oxidation of the Ge–Si bond in GeH(SiH<sub>3</sub>)<sub>2</sub>-SiH<sub>3</sub> (a cluster model of SiGe) by aqueous H<sub>2</sub>O<sub>2</sub> in the presence of HF, stepwise oxidation mechanism, with 3 additional explicit waters, etchant as a preformed complex at 1 M by LC-ωPBE-D3(BJ)/SMD//B3LYP-D4 (remark: this method missed its lab check) => Gibbs free energy of the reactant complex relative to the separated reactants at 25 °C 22.1 kJ/mol, free energy ΔG<sub>int</sub> at 25 °C of the reaction intermediate prior to bond scission relative to the free reactants 116.5 kJ/mol, Gibbs energy of the second transition state relative to the separated reactants (Ge-O forms, Ge-Si breaks, O-O breaks and 2 H transfers, 25 °C) 143.7 kJ/mol, relative Gibbs energy of the post-reaction complex (25 °C, separated reactants as zero) -389.9 kJ/mol
cleavage of the Sn–O bond by aqueous F⁻ in the Sn(OH)<sub>3</sub>-OSn(OH)<sub>3</sub> cluster model of SnO<sub>2</sub>, explicit solvation by 3 further H2O, 1 mol dm⁻³ etchant, mechanism in which the metal first coordinates the new ligand by PBE0-D3(BJ)/SMD//B3LYP-D4 (remark: this method missed its lab check; includes the metal's uptake of water; the metal may hold too few waters; forms with a further bridge, which can be much lower, were left out) => Gibbs free energy of the reactant complex relative to the separated reactants at 25 °C -58.5 kJ/mol, Gibbs free energy difference ΔG at 25 °C of transition state 1 (Sn-F formation accompanied by H transfer) with respect to the sum of the isolated reactants -46.6 kJ/mol, relative Gibbs energy ΔG of the intermediate (bond uncleaved, incoming non-water group bound to the metal, 25 °C, separated reactants as zero) -99.2 kJ/mol, Gibbs energy at 25 °C of the second transition state, where the tin–oxygen bond breaks, referenced to infinitely separated reactants -56.1 kJ/mol
breaking of the Si-O bond in a cluster model of SiO<sub>2</sub>, Si(OH)<sub>2</sub>F-OSi(OH)<sub>3</sub>, on reaction with H<sub>3</sub>PO<sub>4</sub> in the aqueous phase, plus 3 explicit H2O, etchant conc. 1 M, proceeding associatively by ωB97M-V/C-PCM//B3LYP-D4 (remark: this method missed its lab check) => Gibbs free energy of the reactant complex relative to the separated reactants at 25 °C -3.9 kJ/mol, Gibbs free energy at 25 °C of adduct intermediate Int1 referenced to the infinitely separated reactants 17.1 kJ/mol
oxidation in aqueous solution of the Si-Si bond in SiH<sub>2</sub>-Si on an edge of a ten-silicon-atom cage capped with H, mimicking a (100) face, by CH3C(O)OOH together with HF, stepwise oxidation mechanism, with 3 additional explicit waters, etchant as a preformed complex at 1 M by ωB97M-V/C-PCM//B3LYP-D4 (remark: this method missed its lab check) => Gibbs free energy of the reactant complex relative to the separated reactants at 25 °C 35.3 kJ/mol, G<sub>rel</sub> of the 1st TS (forming Si–O bond, 25 °C, zero at separated reactants) 129.4 kJ/mol, Gibbs free energy change for forming the intermediate adduct from the separated reactants at 25 °C 112.8 kJ/mol, ΔG‡ of TS2 measured from the separated reactants at 25 °C (Si–O formation with Si–Si and O–O scission) 133.3 kJ/mol, relative Gibbs energy of the post-reaction complex (25 °C, separated reactants as zero) -440.1 kJ/mol
OH⁻-mediated Ge–Si bond scission in the SiGe model cluster GeH<sub>2</sub>(SiH<sub>3</sub>)-SiH<sub>3</sub> in water, reactants plus 6 explicit H2O, etchant conc. 1 M, direct non-adduct route by r2SCAN-D4/SMD//B3LYP-D4 (remark: this method missed its lab check) => Gibbs free energy of the reactant complex relative to the separated reactants at 25 °C 31.6 kJ/mol, Gibbs free energy of the intermediate (bond cleaved, new group on the central atom) relative to the separated reactants at 25 °C 108.8 kJ/mol, relative free energy of the second transition structure (H transfer) at 25 °C, with the sum of the isolated reactants set to zero 110.5 kJ/mol, relative Gibbs energy of the post-reaction complex (25 °C, separated reactants as zero) 21.7 kJ/mol
the aqueous cleavage of the B-N bond of B(NH2)2-NHB(NH2)2 (a cluster model of boron nitride) by H3PO4, 3 further explicit waters, etchant at 1 mol/L, associative path by ωB97M-V/SMD//B3LYP-D4 (remark: this method missed its lab check) => Gibbs free energy of the reactant complex relative to the separated reactants at 25 °C 1.0 kJ/mol, Gibbs free energy difference ΔG at 25 °C of transition state 1 (B-O formation accompanied by H transfer) with respect to the sum of the isolated reactants 23.3 kJ/mol, Gibbs free energy at 25 °C of adduct intermediate Int1 referenced to the infinitely separated reactants -52.6 kJ/mol, relative free energy of the second transition structure (H transfer) at 25 °C, with the sum of the isolated reactants set to zero -34.8 kJ/mol, Gibbs free energy of the second intermediate (adduct) relative to the separated reactants at 25 °C -38.2 kJ/mol, G<sub>rel</sub> of the 3rd TS (H transfer, T = 25 °C, zero at separated reactants) -32.4 kJ/mol
oxidation in aqueous solution of the Si-Si bond in Si(OH)<sub>2</sub>-Si on an edge of a ten-silicon-atom cage capped with H, mimicking a (100) face, by H<sub>2</sub>O<sub>2</sub> together with HCl, stepwise oxidation mechanism, with 3 additional explicit waters, etchant as a preformed complex at 1 M by r2SCAN-D4/SMD//B3LYP-D4 (remark: this method missed its lab check) => Gibbs free energy of the reactant complex relative to the separated reactants at 25 °C 4.7 kJ/mol, Gibbs free energy difference ΔG at 25 °C of transition state 1 (Si-O formation accompanied by H transfer) with respect to the sum of the isolated reactants 57.0 kJ/mol, Gibbs free energy at 25 °C of adduct intermediate Int1 referenced to the infinitely separated reactants 47.4 kJ/mol, Gibbs free energy of the second intermediate (adduct) relative to the separated reactants at 25 °C 57.7 kJ/mol, free energy of transition state 3 relative to the isolated reactants, Si-O bond forming while the Si-Si and O-O bonds break with H transfer, 25 °C 49.6 kJ/mol, relative Gibbs energy of the post-reaction complex (25 °C, separated reactants as zero) -507.9 kJ/mol
OH⁻-mediated Sc–N bond scission in the ScN model cluster ScCl<sub>2</sub>(H<sub>2</sub>O)-NHSc(OH)<sub>2</sub>(H<sub>2</sub>O) in water, 3 extra explicit H2O, [etchant] = 1 M, hydrolysis pathway by LC-ωPBE-D3(BJ)/SMD//B3LYP-D4 (remark: this method missed its lab check; includes the metal's uptake of water; the metal may hold too few waters; forms with a further bridge, which can be much lower, were left out) => Gibbs free energy of the reactant complex relative to the separated reactants at 25 °C -115.1 kJ/mol, TS Gibbs energy relative to the separated reactants at 25 °C (Sc-N breaks, H transfers) -60.8 kJ/mol, relative Gibbs energy of the post-reaction complex (25 °C, separated reactants as zero) -171.9 kJ/mol
the aqueous cleavage of the Si-N bond of Si(NH2)(OH)2-NH2 (a cluster model of silicon nitride) by water (helped by NH3), 3 further explicit waters, etchant at 1 mol/L, associative path by LC-ωPBE-D3(BJ)/SMD//B3LYP-D4 (remark: this method missed its lab check) => Gibbs free energy of the reactant complex relative to the separated reactants at 25 °C 20.1 kJ/mol, Gibbs free energy difference ΔG at 25 °C of transition state 1 (Si-O formation accompanied by H transfer) with respect to the sum of the isolated reactants 50.9 kJ/mol, Gibbs free energy at 25 °C of adduct intermediate Int1 referenced to the infinitely separated reactants 15.7 kJ/mol, Gibbs free energy of the second intermediate (adduct) relative to the separated reactants at 25 °C -1.1 kJ/mol, G(TS3, Si-N breaking) − ΣG(isolated reactants) at 25 °C 12.6 kJ/mol, relative Gibbs energy of the post-reaction complex (25 °C, separated reactants as zero) -36.4 kJ/mol
Si–N bond cleavage by aqueous H<sub>2</sub>PO<sub>4</sub>⁻ in the silicon nitride cluster model Si(NHSiH<sub>3</sub>)(NH<sub>2</sub>)<sub>2</sub>-NH<sub>2</sub>, plus 3 explicit H2O, etchant conc. 1 M, proceeding associatively by r2SCAN-D4/SMD//B3LYP-D4 (remark: this method missed its lab check) => Gibbs free energy of the reactant complex relative to the separated reactants at 25 °C 2.6 kJ/mol, G<sub>rel</sub> of the 1st TS (forming Si–O bond, 25 °C, zero at separated reactants) 25.1 kJ/mol, Gibbs free energy change for forming the intermediate adduct from the separated reactants at 25 °C -25.6 kJ/mol, Gibbs energy at 25 °C of the second transition state, where the silicon–nitrogen bond breaks, referenced to infinitely separated reactants -17.7 kJ/mol, relative Gibbs energy of the post-reaction complex (25 °C, separated reactants as zero) -63.1 kJ/mol
aqueous oxidation of the Ge-Si bond of Ge(OH)-Si at a corner of a ten-atom cage cut from silicon and capped with H, as on a (111) face, with Si elsewhere (a cluster model of SiGe) by HO2⁻, multistep oxidation in 1 M etchant with 3 extra explicit solvent waters by ωB97M-V/SMD//B3LYP-D4 (remark: this method missed its lab check) => Gibbs free energy of the reactant complex relative to the separated reactants at 25 °C 8.4 kJ/mol, G<sub>rel</sub> of the 1st TS (forming Si–O bond, 25 °C, zero at separated reactants) 29.5 kJ/mol, free energy ΔG<sub>int</sub> at 25 °C of the reaction intermediate prior to bond scission relative to the free reactants -4.0 kJ/mol, Gibbs energy of the second transition state relative to the separated reactants (Ge-O forms, Ge-Si breaks and O-O breaks, 25 °C) 26.5 kJ/mol, relative Gibbs energy of the post-reaction complex (25 °C, separated reactants as zero) -416.3 kJ/mol
the aqueous cleavage of the W-O bond of WO2(OH)-OWO2OH (a cluster model of WO3) by HF, 4 further explicit waters, etchant at 1 mol/L, a path on which the metal first binds the new group by ωB97M-V/SMD//B3LYP-D4 (remark: this method missed its lab check; includes the metal's uptake of water; the metal may hold too few waters; forms with a further bridge, which can be much lower, were left out) => Gibbs free energy of the reactant complex relative to the separated reactants at 25 °C -38.3 kJ/mol, G(TS1) − ΣG(isolated reactants) at 25 °C (W–F bond formation and 2 H transfers) -22.6 kJ/mol, relative Gibbs energy ΔG of the intermediate (bond uncleaved, incoming non-water group bound to the metal, 25 °C, separated reactants as zero) -72.7 kJ/mol, Gibbs energy at 25 °C of the second transition state, where the tungsten–oxygen bond breaks, referenced to infinitely separated reactants -16.1 kJ/mol, relative Gibbs energy of the post-reaction complex (25 °C, separated reactants as zero) -49.3 kJ/mol